Calculated properties

- Ag2CdZn3Ga2S8 (space group P1): SevenNet-l3i5 (machine-learned potential) average volume per atom 21.9 A^3/atom
- BaSrW2O8 (space group I-4): DFT-LDA (remark: doubtful) hole effective mass (harmonic mean over directions) 2.426 m_0
- 2H-WS2 (space group P6_3/mmc), [11-20], [0001] shear strain component = +1.12%: rVV10 lowest zone-center optical phonon frequency (negative if imaginary) 23.68 1/cm
- PdAgC2 (space group P6_3/mmc), keeping the PdAgO2 lattice: r²SCAN+rVV10 near-Fermi-level density of states (DOS, window half-width ≈ 0.2 eV) 0.833 states/eV per atom
- Hf3ZrRu4Sb4 (space group P-43m): r2SCAN meta-GGA D_calc 10.12 g cm⁻³, avg. NN distance rNN 2.721 Å, a-axis lattice constant 6.292 Å, average distance between Hf and its 4 nearest neighbours 2.721 Å, average distance between Zr and its 4 nearest neighbours 2.736 Å
- Ag2PtF6 (space group R-3), [1-100], [0001] shear strain component = +2.25%: DFT-LDA (remark: doubtful: it relaxed to a cell whose proportions differ from the given one's by over 8%) energy relative to the unstrained structure 0.268 meV/atom, shearing stress 0.303 GPa
- PbSn4Te5 (space group R-3m): BEEF-vdW lowest zone-center optical phonon frequency (negative if imaginary) -45.70 1/cm
- Ga2Sb4N3As3 (space group Pmm2), on the lattice of Ga2Al4N3As3: DFT (PBEsol) (remark: without LO-TO splitting) highest optical phonon frequency at Γ 659 1/cm
- Y2AuGe (space group Amm2): r2SCAN meta-GGA a-axis lattice constant 4.272 Å, length of lattice vector b 4.092 Å, c-axis length 10.87 Å, D_calc 7.819 g cm⁻³, avg. NN distance rNN 2.915 Å
- A15 V3Ir (space group Pm-3n): HISS calculated bandgap energy 0.00 eV; vs lab value: band gap 0 eV (A15, a metal, no gap)
- RhTeS2 (space group C2/m): HSE06 hybrid DFT near-Fermi-level density of states (DOS, window half-width ≈ 0.2 eV) 0.244 states/eV per atom, mean Fermi velocity ⟨vF⟩ 7.283 10⁵ m/s, Hill-averaged shear modulus GH 14.83 GPa, VRH-averaged elastic modulus E 42.40 GPa, Poisson's ratio (Voigt–Reuss–Hill average) 0.429, aggregate compressional wave velocity VP 4.525 km/s
- MgHf3N (space group Pm-3m): PBEsol+SOC calculated bandgap energy 0.00 eV